DFT results

formula  space group  case  theory  result
ordered In0.75Ga0.25S  P2/m  tellurium replacing sulfur (Te_S) (site 1 of 4), on 1 of 16 sublattice sites  hybrid DFT (HSE06)  calculated widest gap near the Fermi level 2.046 eV; calculated gap between filled and empty levels 2.046 eV
Na2MnSnSe4  P-4  -  B1WC  calculated widest gap near the Fermi level 2.319 eV; calculated gap between filled and empty levels 2.319 eV; largest spin moment on one atom 4.382 μB